crystal; symmetry; system; theory; result; experimental value
PRuSc; P-62m, #189; -; DFT-r2SCAN; "hyperbolic bandwidth 1.14 eV; metric chroma (C*) 0.00; CIELAB L* 74; CIE a* 0.00; CIELAB b* 0.00; smallest principal plasma frequency ħω_p 1.52 eV"; -
AlMg2Pd; P63/mmc, #194; -; DFT-PBEsol; ΔEf -0.50 eV per atom; -
NiO2; Pnnm, #58; -; r2SCAN+rVV10; "mass per unit volume 5.94 g/cm3; cohesive energy of the solid 4.39 eV per atom; D(EF) 0.20 per eV per atom"; -
K2O5Si2; Fdd2, #43; -; r2SCAN+rVV10; "mass per unit volume 2.51 g/cm3; cohesive energy of the solid 5.60 eV per atom"; K2O5Si2 (phase not stated): density = 2.5 g/cm³
ISbSe; P3m1, #156; -; r2SCAN+rVV10; "wavenumber of the lowest optical phonon at the Γ point 68 cm^-1; highest phonon frequency at Γ with the non-analytical term correction 202 cm^-1; average frequency ω_avg of the polar lattice vibrations 73 cm^-1"; -
AlMoTc2; Fm-3m, #225; -; DFT-r2SCAN; ΔEf -0.30 eV per atom; -
Au3K2; Immm, #71; -; r2SCAN+rVV10, from the Fermi surface; mean plasma energy ħω_p 4.31 eV; -
CdN2; Pnnm, #58; spin-unpolarized; r2SCAN+rVV10; "mass per unit volume 6.17 g/cm3; cohesive energy of the solid 3.23 eV per atom; D(EF) 0.305 per eV per atom"; -